Simulation summary

- strontium gold gallium germanide (Sr₂Au₄Ga₃Ge) (C222, No. 21), Zn incorporated on the Ga sublattice (4-fold site), 1 in 9: DFT (LDA) (remark: doubtful: it includes the strain energy of another functional's geometry) energy of substitution 0.26 eV
- TiIn₂ intermetallic (Cmmm, No. 65), (1 0 0)-oriented surface, 6.3 Å film: DFT-HSE06 work function Φ 4.09 eV
- ZrAg₄ intermetallic (Immm, No. 71), (0 0 1)-oriented surface, 14.5 Å film: DFT-HSE06 mean density of states in a window of roughly ±0.2 eV centred on EF 0.402 states/eV per atom
- lead cadmium tin sulfide (Pb₆CdSnS₈) (P2/m, No. 10), neutral Sn on the S site (next to 1 Cd and 5 Pb), 32-atom cell, from the pure elements: DFT-HSE06 (remark: doubtful: it includes the strain energy of another functional's geometry) energy of formation 3.22 eV
- scandium gallium aluminum nitride (ScGa₂AlN₄) (Amm2, No. 38), P incorporated on the N sublattice (next to 1 Al, 2 Ga and 1 Sc), 1 in 16: DFT-r2SCAN lattice constant a 3.271 Å, lattice parameter b 6.576 Å, unit cell dimension c 9.197 Å, mean dopant–neighbour distance over the 4 closest atoms 2.281 Å, relative change in volume per atom 3.935 %
- Ni₂AuCu intermetallic (P4mm, No. 99): WC magnetic moment per atom 0.24 μ_B/atom
- RuPtAl₄ intermetallic (R3̄m, No. 166), (112̄0)-oriented surface, 6.2 Å film: DFT-PBEsol surface energy σ 1.50 J/m²
- barium strontium titanium selenide (BaSrTiSe₄) (P2₁/m, No. 11), neutral Ti vacancy, 28-atom cell, from the pure elements: BLYP (remark: doubtful: it includes the strain energy of another functional's geometry) energy of formation 5.44 eV
- magnesium mercury zinc telluride (MgHg₂Zn₃Te₆) (P3m1, No. 156), In incorporated on the Hg sublattice (site 2 of 2), 1 in 8: r2SCAN+D3(BJ)-ATM (remark: doubtful) energy of substitution 0.24 eV
- pyrite-type lead dioxide, Zn incorporated on the Pb sublattice, 25% Zn: DFT-PBEsol net spin magnetic moment per cell 2.016 μ_B, largest atomic spin magnetic moment 0.318 μ_B
- barium mercury antimonide (Ba₂HgSb₂) (Cmc2₁, No. 36), neutral Hg on the Ba site (7-fold site), 30-atom cell: DFT-PBEsol calculated gap between the highest occupied and lowest unoccupied levels 0.039 eV
- ordered NbAs₀.₅P₀.₅ (C2, No. 5): DFT-r2SCAN lattice constant a 4.811 Å, lattice parameter b 11.61 Å, unit cell dimension c 7.597 Å
- Cd5ZnS5Te (Cm), neutral H interstitial, 36-atom cell: rVV10 calculated gap between the highest occupied and lowest unoccupied levels 0.000 eV
- tin germanide (SnGe₁₃) (P1, No. 1), neutral Sn interstitial, 28-atom cell: DFT (LDA) (remark: doubtful: a label or description may not fit the structure that was computed) mean density of states in a window of roughly ±0.4 eV centred on EF 0.172 states/eV per atom
- Ga₃N₂P (R3, No. 146), neutral O interstitial, 24-atom cell: evGW0@PBEsol calculated largest energy gap near the Fermi level 1.389 eV, calculated gap between the highest occupied and lowest unoccupied levels 1.389 eV
- Cs₂GeCl₅Br(1 0 0) surface (I4mm, No. 107), 14.7 Å film: DFT-PBEsol E_vac − E_VBM 6.74 eV
- rubidium hydrosulfide(0 1 0) surface (P2₁/m, No. 11), 5.0 Å film: HSE12s (remark: doubtful: it includes the strain energy of another functional's geometry) surface energy σ 0.18 J/m²
- CaInVF6 (P312), neutral Ca interstitial, 27-atom cell: r2SCANh calculated gap between the highest occupied and lowest unoccupied levels 0.175 eV, net spin magnetic moment per cell 8 μ_B, largest atomic spin magnetic moment 2.332 μ_B
- Sc2HfIr2 (P-3m1), (11-20) surface, 6.7 Å film: DFT-HSE06 mean density of states in a window of roughly ±0.2 eV centred on EF 0.686 states/eV per atom
- Li2MgTiO4 (I-4m2), (100) surface, 6.0 Å film: rigid-ion Morse (force field) surface energy σ 1.05 J/m²
- ScBiSb2Te6 (R3m): RS-DDH calculated largest energy gap near the Fermi level 0.686 eV, calculated gap between the highest occupied and lowest unoccupied levels 0.686 eV
- calcium iridium germanide (CaIr₂Ge₂) (I4/mmm, No. 139), neutral Ge vacancy, 25-atom cell: DFT-PBEsol mean density of states in a window of roughly ±0.4 eV centred on EF 0.454 states/eV per atom
- 4Hc-tantalum diselenide, Cd incorporated on the Ta sublattice (site 1 of 2), 1 in 12: BEEF-vdW mean density of states in a window of roughly ±0.4 eV centred on EF 0.636 states/eV per atom
- Ir₆Fe₃Ni₅ intermetallic (Amm2, No. 38): PET-OMat-S (machine-learned potential) vt (polycrystal) 2.817 km/s, Debye characteristic temperature from elastic data 399.6 K